First-principles data

Calculations on the gas-phase reaction MoCl5(NH2) → MoCl5 + NH2 with CCSD(T)//PBE0-D3(BJ) (remark: not checked against measurements) yield a bond-breaking enthalpy at 298 K of 156.1 kJ mol⁻¹.

Calculations on the gas-phase reaction BF(OH)2 → B(OH)2 + F with PBE0-D3(BJ) (remark: not checked against measurements) yield a bond-breaking enthalpy at 298 K of 683.0 kJ mol⁻¹ and a reaction entropy at a temperature of 298 K and a pressure of 1 bar of 136 J/(mol K).

With PBE0-D3(BJ), we obtain for the gas-phase reaction WCp(CO)2(NO) → WCp(CO)2 + NO (remark: not checked against measurements; a ground state's spin is unsure) a bond-breaking enthalpy at 298 K of 391.5 kJ mol⁻¹ and a reaction entropy at a temperature of 298 K and a pressure of 1 bar of 190 J/(mol K).

Calculations on the gas-phase reaction SnH(NMe2)3 → SnH(NMe2)2 + NMe2 with ωB97M-V//PBE0-D3(BJ) (remark: not checked against measurements) yield a bond-breaking enthalpy at 298 K of 247.6 kJ mol⁻¹, a reaction Gibbs free energy at 298 K and 1 bar of 188 kJ mol⁻¹, a reaction Gibbs free energy at 500 K and 1 bar of 146 kJ mol⁻¹ and a reaction Gibbs free energy at 700 K and 1 bar of 104 kJ mol⁻¹.

Calculations on the gas-phase reaction Zr(NMe2)3(acac) → Zr(NMe2)3 + acac (acac: acetylacetonato) with r²SCAN-D4//PBE0-D3(BJ) (remark: not checked against measurements) yield a bond-breaking enthalpy at 298 K of 489.6 kJ mol⁻¹.

With ωB97M(2)//PBE0-D3(BJ), we obtain for the gas-phase reaction ZnH(OMe) → ZnH + OMe (remark: not checked against measurements) a bond-breaking enthalpy at 298 K of 367.7 kJ mol⁻¹.

Calculations on the gas-phase reaction Hf(MeCp)2Me(OMe) → Hf(MeCp)2(OMe) + Me with ωB97M(2)//PBE0-D3(BJ) (remark: not checked against measurements) yield a bond-breaking enthalpy at 298 K of 280.6 kJ mol⁻¹.

With r²SCAN-D4//PBE0-D3(BJ), we obtain for the gas-phase reaction Ti(NMe2)4(PH3) → Ti(NMe2)4 + PH3 (remark: not checked against measurements; a ligand is only loosely held) a bond-breaking enthalpy at 298 K of 9.4 kJ mol⁻¹.